Simulation summary

Compound, Space group, System, Method, Result
In₄N₃P, No. 215, -, r2SCAN+D3(BJ), cell volume per atom 18 Å³ per atom
PbSi₂C₃, No. 156, -, GW (G0W0 from PBE), theoretical energy gap 1.0 eV
WMoS₂Te₂, No. 187, "ε_[0001] = +1%, uniaxial", PET-OMAD-S+D3(BJ) (machine-learned potential), cell volume per atom 19 Å³ per atom
ZrNb4VN6, P3m1, -, PET-OMat-S (machine-learned potential), bulk modulus K 249 GPa